DFT results

We ran r2SCAN meta-GGA on the (20-1) face of La<sub>2</sub>Fe<sub>2</sub>Si<sub>2</sub>C (C2/m) (outermost layer Si, subsurface Fe) and found that its work function φ is 4.44 eV.

We ran r2SCAN meta-GGA on the (100) surface of LaCoSi3 (I4mm) (ending in LaCoSi3 over LaCoSi3) and found that its work function φ is 3.85 eV.

We ran r2SCAN meta-GGA on the (100) face of RuSbAs (Pmn2<sub>1</sub>) (outermost layer a half-occupied layer of RuSbAs, subsurface RuSbAs) and found that its work function φ is 4.59 eV.

We ran r2SCAN meta-GGA on the (01-15) face of Fe<sub>2</sub>Co<sub>2</sub>Ge (R-3m) (outermost layer Fe<sub>2</sub>Co<sub>2</sub>Ge, subsurface Fe<sub>2</sub>Co<sub>2</sub>Ge) and found that its work function φ is 4.72 eV.

When the (01-15) face of Hf<sub>2</sub>Ru<sub>3</sub>Sb<sub>2</sub> (R3m) (outermost layer Hf, subsurface Ru and Sb) is calculated with r2SCAN meta-GGA, the work function φ is 3.63 eV.

We ran r2SCAN meta-GGA on the (111) surface of ScZr3N (Pm-3m) (ending in half a plane of N over ScZr3) and found that its work function φ is 4.10 eV.

We ran r²SCAN+rVV10 on the (10-10) surface of Ca5As3 (P63/mcm) (ending in CaAs over Ca) and found that its work function φ is 2.58 eV.

When the (011) face of BaMgInAl<sub>2</sub> (Imm2) (outermost layer a half-occupied layer of Ba, subsurface Al) is calculated with r2SCAN meta-GGA, the work function φ is 2.52 eV.

When the (11-21) surface of WNiP (P-62m) (ending in NiP over W) is calculated with r2SCAN meta-GGA, the work function φ is 4.73 eV.

We ran r2SCAN meta-GGA on the (101) face of Ti<sub>8</sub>N<sub>5</sub> (P-4m2) (outermost layer 2 Ti, subsurface Ti<sub>2</sub>N<sub>2</sub>) and found that its work function φ is 2.95 eV.

When the (10-11) face of Mg<sub>2</sub>Ni<sub>3</sub>Ga (R-3m) (outermost layer Ni<sub>2</sub>Ga, subsurface Mg) is calculated with r2SCAN meta-GGA, the work function φ is 4.75 eV.

We ran r2SCAN meta-GGA on the (010) face of ScNiGa<sub>2</sub> (Cmcm) (outermost layer Sc, subsurface 2 Ga) and found that its work function φ is 3.45 eV.

When the (100) face of YScAl<sub>4</sub> (F-43m) (outermost layer a half-occupied layer of Y, subsurface 2 Al) is calculated with r2SCAN meta-GGA, the work function φ is 3.24 eV.

When the (100) face of rock-salt YTe (Fm-3m) (outermost layer YTe, subsurface YTe) is calculated with r²SCAN+rVV10, the work function φ is 3.27 eV.

We ran r2SCAN meta-GGA on the (110) face of Nb<sub>5</sub>Te<sub>4</sub> (I4/m) (outermost layer Te, subsurface Nb) and found that its work function φ is 3.85 eV.

When the (001) surface of Pt2Al (Pnma) (ending in Pt over Al) is calculated with r2SCAN meta-GGA, the work function φ is 4.83 eV.

We ran r2SCAN meta-GGA on the (010) face of Ba<sub>8</sub>Pt<sub>5</sub> (Amm2) (outermost layer Pt, subsurface Ba) and found that its work function φ is 2.20 eV.

We ran r2SCAN meta-GGA on the (100) face of Pt<sub>3</sub>In<sub>7</sub> (Im-3m) (outermost layer PtIn<sub>2</sub> (out of PtIn<sub>4</sub>), subsurface Pt<sub>4</sub>In<sub>4</sub>) and found that its work function φ is 4.09 eV.

We ran r²SCAN+rVV10 on the (001) face of SbTeSe<sub>3</sub> (P2<sub>1</sub>/m) (outermost layer Se, subsurface Se and Sb) and found that its work function φ is 5.53 eV.

We ran r2SCAN meta-GGA on the (001) face of rutile NbO<sub>2</sub> (outermost layer a half-occupied layer of NbO<sub>2</sub>, subsurface NbO<sub>2</sub>) and found that its work function φ is 3.35 eV.

We ran r2SCAN meta-GGA on the (11-1) face of Ca<sub>2</sub>Fe<sub>7</sub>O<sub>11</sub> (C2/m) (outermost layer O, subsurface FeO) and found that its work function φ is 4.74 eV.

We ran r2SCAN meta-GGA on the (10-11) face of Ba<sub>2</sub>CaPt<sub>7</sub>B<sub>2</sub> (R-3m) (outermost layer a half-occupied layer of Pt, subsurface Ba) and found that its work function φ is 2.65 eV.

We ran r²SCAN+rVV10 on the (101) face of AgIn<sub>2</sub>AsSe<sub>2</sub> (I-4m2) (outermost layer As, subsurface In) and found that its work function φ is 5.53 eV.

When the (11-20) face of hexagonal ScRuSi (outermost layer Ru, subsurface 2 Sc) is calculated with r2SCAN meta-GGA, the work function φ is 3.69 eV.

When the (011) face of Pt<sub>3</sub>Si (Pnma) (outermost layer Pt, subsurface PtSi) is calculated with r2SCAN meta-GGA, the work function φ is 5.37 eV.

When the (101) face of GdFe<sub>2</sub>Si<sub>2</sub> (I4/mmm) (outermost layer a half-occupied layer of Gd, subsurface Fe) is calculated with r2SCAN meta-GGA, the work function φ is 3.05 eV.

We ran r2SCAN meta-GGA on the (100) surface of Co8Zn (I4/mmm) (ending in Co2Zn over 3 Co) and found that its work function φ is 4.33 eV.

We ran r2SCAN meta-GGA on the (111) face of lacunar spinel GaNb<sub>4</sub>S<sub>8</sub> (outermost layer Nb, subsurface 3 S) and found that its work function φ is 3.19 eV.

We ran r²SCAN+rVV10 on the (100) face of Ba<sub>12</sub>Ga<sub>3</sub>O<sub>4</sub> (Im-3) (outermost layer Ba<sub>4</sub>Ga<sub>3</sub>, subsurface 2 Ba) and found that its work function φ is 2.51 eV.

We ran r2SCAN meta-GGA on the (011) surface of MnFeAl12 (Amm2) (ending in 2 Al over 2 Al, Al and Fe) and found that its work function φ is 4.21 eV.

We ran r2SCAN meta-GGA on the (110) face of V<sub>8</sub>N (P4<sub>2</sub>/mnm) (outermost layer a half-occupied layer of V, subsurface 2 V) and found that its work function φ is 3.69 eV.

When the (0001) surface of EuAuSb (P63/mmc) (ending in half a plane of Eu over AuSb) is calculated with r²SCAN+rVV10, the work function φ is 1.94 eV.